{"formula": "ordered PtCd0.5Zn0.5", "sg": "P4/mmm", "case": "(110) surface plane, thickness t = 6.1 Å", "xc": "LDA", "E_surf [J/m²]": 2.04}
{"formula": "Mg", "sg": "R-3m", "case": "(0001) surface plane, thickness t = 5.2 Å", "xc": "EAM (force field)", "E_surf [J/m²]": 0.35, "lab value": "Mg (P63/mmc): mean surface energy 0.79 J/m²"}
{"formula": "In1 N4 Sc2 Y1", "sg": "I-4m2", "case": "(100) surface plane, thickness t = 9.3 Å", "xc": "LDA", "remark": "doubtful: it includes the strain energy of another functional's geometry", "E_surf [J/m²]": 1.27}
{"formula": "corundum-type Ga2O3", "case": "(0001) surface plane, thickness t = 9.0 Å", "xc": "PBE+D3", "remark": "doubtful: it includes the strain energy of another functional's geometry", "E_surf [J/m²]": 1.30}
{"formula": "Cd1 Mn1 Se1 Te1", "sg": "R3m", "case": "(11-20) surface plane, thickness t = 6.5 Å", "xc": "PET-OMat-S (machine-learned potential)", "remark": "not the ground state", "E_surf [J/m²]": 0.26}
{"formula": "Fe3 Ni2", "sg": "C2/m", "case": "(110) surface plane, thickness t = 3.7 Å", "xc": "PBE", "remark": "doubtful: it includes the strain energy of another functional's geometry", "E_surf [J/m²]": 2.81}
{"formula": "C3 Ge2 Si5", "sg": "C2", "case": "(100) surface plane, thickness t = 11.4 Å", "xc": "PBEsol", "E_surf [J/m²]": 1.77}
{"formula": "Zr2AlN", "sg": "P63/mmc", "case": "(10-10) surface, 8.5 Å film", "xc": "PET-OMat-S (machine-learned potential)", "E_surf [J/m²]": 1.89}
{"formula": "Heusler TiCo2Sn", "sg": "Fm-3m", "case": "(110) surface, 8.5 Å film", "xc": "CHGNet 0.3.0 (machine-learned potential)", "E_surf [J/m²]": 0.62}
{"formula": "InTe", "sg": "C2/m", "case": "(100) surface, 11.5 Å film", "xc": "PW91", "remark": "doubtful: it includes the strain energy of another functional's geometry", "E_surf [J/m²]": 0.27}
{"formula": "O4 Ti1 W1", "sg": "I-4m2", "case": "(100) surface plane, thickness t = 7.9 Å", "xc": "r²SCAN", "remark": "doubtful: it includes the strain energy of another functional's geometry", "E_surf [J/m²]": 1.03}
{"formula": "Ca1 Sb2 Zn2", "sg": "P-3m1", "case": "(11-20) surface plane, thickness t = 8.8 Å", "xc": "PET-OMat-S (machine-learned potential)", "E_surf [J/m²]": 0.41}
{"formula": "ordered TaAs1.5P0.5", "sg": "Cm", "case": "(010) surface plane, thickness t = 10.0 Å", "xc": "PBEsol", "E_surf [J/m²]": 1.94}
{"formula": "Be2 Cd1 Hg1 S4", "sg": "P3m1", "case": "(11-20) surface plane, thickness t = 5.6 Å", "xc": "r2SCAN+D3(BJ)-ATM", "remark": "doubtful: it includes the strain energy of another functional's geometry", "E_surf [J/m²]": 0.34}
{"formula": "fluorite-type CoSi2", "case": "(111) surface plane, thickness t = 12.2 Å", "xc": "LDA", "E_surf [J/m²]": 1.81}
{"formula": "Ge1 N4 Si1 Sn1", "sg": "P2_1/m", "case": "(010) surface plane, thickness t = 6.3 Å", "xc": "r²SCAN", "E_surf [J/m²]": 1.97}
{"formula": "Ge2STe", "sg": "Cm", "case": "(010) surface, 8.1 Å film", "xc": "PBE", "E_surf [J/m²]": 0.19}
{"formula": "Al2 Nb1 Ru4 Ti1", "sg": "R-3m", "case": "(10-10) surface plane, thickness t = 5.0 Å", "xc": "PBEsol", "E_surf [J/m²]": 3.01}
{"formula": "LiNbO3-type LiTaO3", "case": "(11-20) surface plane, thickness t = 10.3 Å", "xc": "SevenNet-l3i5+D3(BJ) (machine-learned potential)", "E_surf [J/m²]": 1.51}
{"formula": "rutile TiO2", "sg": "P4_2/mnm", "case": "(100) surface plane, thickness t = 4.6 Å", "xc": "PBE", "E_surf [J/m²]": 0.57, "lab value": "TiO2 (rutile, P42/mnm): mean surface energy 2.2 J/m² (calorimetry)"}
{"formula": "Ag", "sg": "Fm-3m", "case": "(001) surface, 10.1 Å film", "xc": "SCC-DFTB (tight binding)", "E_surf [J/m²]": 1.18, "lab value": "Ag (Fm-3m): mean surface energy 1.14 J/m²"}
{"formula": "GaAlO3", "sg": "R3m", "case": "(11-20) surface, 6.2 Å film", "xc": "TPSS", "remark": "doubtful: it includes the strain energy of another functional's geometry", "E_surf [J/m²]": 1.38}
{"formula": "CeAgCuGe2", "sg": "I-4m2", "case": "(100) surface, 4.2 Å film", "xc": "MACE-MPA-0 (machine-learned potential)", "E_surf [J/m²]": 1.03}
{"formula": "pyrite-type IrS2", "case": "(001) surface plane, thickness t = 8.5 Å", "xc": "PET-MAD-S 1.6 (machine-learned potential)", "E_surf [J/m²]": 0.75}